SiH$_{2}$I$_{2}$ on δ-Ni$_{2}$Si(100) in the b < a < c setting, Ni-terminated, precovered with I (5.7 nm⁻²) (in-plane cell area 1.05 nm²) was studied in rev-vdW-DF2 (remark: an adsorbed state may be short-lived), where its shortest adsorbate-to-substrate Si–Ni bond distance equals 2.27 Å, its shortest adsorbate-to-substrate H–Ni bond distance equals 1.53 Å, its shortest adsorbate-to-substrate I–Ni bond distance equals 2.58 Å, its maximum I-Si bond length within the adsorbate equals 2.65 Å and its maximum Si-H bond length within the adsorbate equals 1.80 Å.

Within rev-vdW-DF2, the SiH$_{3}$SiH$_{2}$SiH$_{2}$ adsorbate on the NiSi(111) slab with mixed Ni–Si termination and a pre-existing Cl adlayer of 6.9 atoms/nm² (in-plane cell area 1.16 nm²) is found to have a shortest adsorbate-to-substrate Si–Ni bond distance of 2.25 Å, a minimum Si(ads)-Si(surf) bond distance of 2.57 Å, a shortest adsorbate-to-substrate H–Si bond distance of 1.73 Å, a maximum Si-H bond length within the adsorbate of 1.65 Å and a max. Si-Si bond length (adsorbate) of 2.36 Å.